DFT results

Mg3Zn2CdO6 (10-10) in P31m, trigonal (14.9-Å-thick slab) was studied in PBE+D3 (remark: doubtful: it includes the strain energy of another functional's geometry), where its surface energy σ equals 1.5 J m-2.
hexagonal Ni2P (10-10) (5.0-Å-thick slab) was studied in LDA, where its mean density of states in a window of roughly ±0.2 eV centred on EF equals 0.567 states/eV per atom.
SrCaPBr (110) in P4/mmm, tetragonal (12.3-Å-thick slab) was studied in HSE06, where its theoretical band gap Eg equals 1.2 eV.
A neutral Au vacancy in Ba2PtAuAs2 in P-6m2, hexagonal (cell size N_atoms = 24) was studied in PW91 (remark: doubtful), where its mean density of states in a window of roughly ±0.4 eV centred on EF equals 0.427 states/eV per atom.
As measured, undoped Ga2O3 (α, corundum, R-3c) has a band gap of 5.1 eV. Within PBEsol, a neutral Ga vacancy in α-Ga2O3 (cell size N_atoms = 40) is found to have a theoretical largest energy gap near the Fermi level of 2.529 eV and a theoretical E_gap (HOMO-LUMO) of 0.000 eV.
Within r2SCAN, hcp In (0001) (10.5-Å-thick slab) is found to have a mean density of states in a window of roughly ±0.2 eV centred on EF of 0.327 states/eV per atom.
Within PBE, PdAu (11-20) in R-3m, rhombohedral (7.1-Å-thick slab) is found to have a mean density of states in a window of roughly ±0.2 eV centred on EF of 0.668 states/eV per atom.
An As dopant on a S site in TiS2 in P-3m1, trigonal (1-in-18 replacement) was studied in PBE+D3(BJ), where its mean density of states in a window of roughly ±0.4 eV centred on EF equals 0.296 states/eV per atom.
Within PBEsol, ordered Ta0.5Nb0.5N (11-20) in P-6m2, hexagonal (5.9-Å-thick slab) is found to have a surface energy σ of 3.3 J m-2.
Mo2CuNiAl8 in P4/mmm, tetragonal was studied in LDA, where its theoretical band gap Eg equals 0.0 eV.
2H-AlP was studied in r2SCAN, where its V/N equals 20 Å3/atom.
Within PBE, FeRu3Zn2Ge2 in I4mm, tetragonal is found to have a density ρ of 9.628 g/cm^3, a mean distance to the closest neighbouring atom of 2.565 Å, a lattice parameter a of 4.278 Å, a length of lattice vector c of 11.97 Å, a mean Ru–neighbor distance (14 nearest neighbors) of 2.789 Å and a mean Fe–neighbor distance (14 nearest neighbors) of 2.773 Å.